First-principles data

We ran r2SCAN on Ag_Ga in zinc blende GaAs (net spin moment: 2 μB for charge 0, 1 μB for charge -1) (remark: the carrier changes its orbital on the way; from an extrapolated curve; such barriers missed their lab check, and real ones can be far lower) and found that its classical hole capture barrier at charge -1 from the configuration coordinate diagram is 0.13 eV.
We ran HISS on a F_N-S_N pair in wurtzite GaN (space group P6₃mc) (net spin moment: 1 μB for charge +2, 0 μB for charge +1) (remark: one charge is never the lowest (negative U); the pair isn't bound at some charges; from an extrapolated curve; such barriers missed their lab check, and real ones can be far lower) and found that its classical electron-capture energy barrier from the crossing of the configuration-coordinate curves, initial charge +2 is 0.20 eV.
When Alᵢ in alpha-Al₂O₃ (net spin moment: 0 μB for charge +3, 1 μB for charge +2) is calculated with HSE06 (remark: one charge is never the lowest (negative U); such barriers missed their lab check, and real ones can be far lower), the classical hole capture barrier at charge +2 from the configuration coordinate diagram is 2.02 eV.
We ran DD-r2SCAN on Mo_Al in wurtzite AlN (net spin moment: 2 μB for charge +1, 1 μB for charge 0) (remark: the spin is unsure; a lower electronic state was found; from an extrapolated curve; such barriers missed their lab check, and real ones can be far lower) and found that its classical electron-capture energy barrier from the crossing of the configuration-coordinate curves, initial charge +1 is 0.84 eV.
When a vanadium atom occupying a Si lattice site in Si₂N₂O (space group Cmc2₁) (net spin moment: 0 μB for charge +1, 1 μB for charge 0) is calculated with r2SCAN (remark: such barriers missed their lab check, and real ones can be far lower), the classical hole capture barrier at charge 0 from the configuration coordinate diagram is 0.11 eV and the Marcus barrier for hole capture in charge state 0 is 0.10 eV.
When Wᵢ in monoclinic HfO₂ (net spin moment: 1 μB for charge -1, 0 μB for charge -2) is calculated with DD-r2SCAN (remark: the carrier changes its orbital on the way; such barriers missed their lab check, and real ones can be far lower), the classical electron-capture energy barrier from the crossing of the configuration-coordinate curves, initial charge -1 is 0.01 eV and the Marcus barrier height for electron trapping at the defect with charge -1 is 0.00 eV.
We ran HISS on Hf on Si's site next to a vacancy of N in beta-Si3N4 (space group P63/m) (on the N site with 3 Si neighbours at a mean 1.73 Å, net spin 0 μB at charge +3 and 1 μB at charge +2, in a metastable form at charge +2) (remark: one charge is never the lowest (negative U); one vibration describes it poorly; such barriers missed their lab check, and real ones can be far lower) and found that its classical hole capture barrier at charge +2 from the configuration coordinate diagram is 0.15 eV and its Marcus barrier for hole capture in charge state +2 is 0.12 eV.
When N_O in hexagonal La₂O₃ (space group P3̄m1) (spin magnetic moments of 0 and 1 μB in charge states +1 and 0, respectively, metastable in charge state 0) is calculated with DD-r2SCAN (remark: one charge is never the lowest (negative U); from an extrapolated curve; such barriers missed their lab check, and real ones can be far lower), the classical electron-capture energy barrier from the crossing of the configuration-coordinate curves, initial charge +1 is 0.00 eV.
When Mg_Zr in monoclinic ZrO₂ (net spin moment: 0 μB for charge 0, 1 μB for charge -1) is calculated with r2SCAN (remark: one charge is never the lowest (negative U); one vibration describes it poorly; the host also self-traps holes; such barriers missed their lab check, and real ones can be far lower), the classical hole capture barrier at charge -1 from the configuration coordinate diagram is 0.60 eV.
We ran HSE06 on Cr on Hf's site in HfZrO4 (space group Pc) (net spin 1 μB at charge +1 and 2 μB at charge 0) (remark: the host also self-traps holes; such barriers missed their lab check, and real ones can be far lower) and found that its classical hole capture barrier at charge 0 from the configuration coordinate diagram is 0.00 eV and its Marcus barrier for hole capture in charge state 0 is 0.01 eV.
When P on S's site in zinc-blende ZnS (space group F-43m) (net spin 1 μB at charge +2 and 0 μB at charge +1) is calculated with DD-r2SCAN (remark: one charge is never the lowest (negative U); from an extrapolated curve; such barriers missed their lab check, and real ones can be far lower), the classical hole capture barrier at charge +1 from the configuration coordinate diagram is 0.05 eV and the Marcus barrier for hole capture in charge state +1 is 0.06 eV.
We ran r2SCAN on a Fe_Ga-Hᵢ pair in monoclinic Ga₂O₃ (at the Ga site with 6 O neighbors (average distance 2.00 Å), spin moment 5 μB in the +1 charge state and 4 μB in the 0 charge state, with the +1 charge state in a metastable structure) (remark: the host also self-traps holes; such barriers missed their lab check, and real ones can be far lower) and found that its classical hole capture barrier at charge 0 from the configuration coordinate diagram is 0.87 eV.
We ran HISS on a Zn_Si-Coᵢ pair in diamond cubic Si (net spin moment: 1 μB for charge 0, 2 μB for charge -1) (remark: the spin is unsure; such barriers missed their lab check, and real ones can be far lower) and found that its classical electron-capture energy barrier from the crossing of the configuration-coordinate curves, initial charge 0 is 0.93 eV, its Marcus barrier height for electron trapping at the defect with charge 0 is 0.83 eV and its Marcus barrier for hole capture in charge state -1 is 0.20 eV.
We ran HSE06 on Fe_Mg in rock salt MgO (net spin moment: 5 μB for charge +1, 4 μB for charge 0) (remark: the carrier changes its orbital on the way; from an extrapolated curve; such barriers missed their lab check, and real ones can be far lower) and found that its classical electron-capture energy barrier from the crossing of the configuration-coordinate curves, initial charge +1 is 1.12 eV.
When an Al_Si-Hᵢ pair in quartz (SiO₂) (space group P3₂21) (net spin moment: 1 μB for charge +1, 0 μB for charge 0) is calculated with HSE06 (remark: from an extrapolated curve; such barriers missed their lab check, and real ones can be far lower), the classical hole capture barrier at charge 0 from the configuration coordinate diagram is 0.15 eV and the Marcus barrier for hole capture in charge state 0 is 0.18 eV.
We ran HISS on Bᵢ in BN (space group F4̄3m) (spin magnetic moments of 0 and 1 μB in charge states +1 and 0, respectively, metastable in charge state +1) (remark: the carrier changes its orbital on the way; one vibration describes it poorly; from an extrapolated curve; such barriers missed their lab check, and real ones can be far lower) and found that its classical hole capture barrier at charge 0 from the configuration coordinate diagram is 0.98 eV.